Task: estimate the PBE result for Tl2ZnCl4 [#4].
Answer: mean distance from the Cl site to its first shell of neighbours 2.292 Å

Task: estimate the WC result for Cd2ZnS3 [#119] (+3% uniaxial strain along [100]).
Answer: computed smallest direct gap 1.080 eV

Q: What does PBE give for LuPb2TaO6 [#146]?
A: The hole mass (harmonic mean over directions) is 1.119 m_e.

Q: What does LDA (VWN) give for 1T-PtSe2 [#164]?
A: The density of states within about 0.2 eV of the Fermi level is 0.249 states/eV per atom and the mean Fermi velocity is 4.647 10⁵ m/s.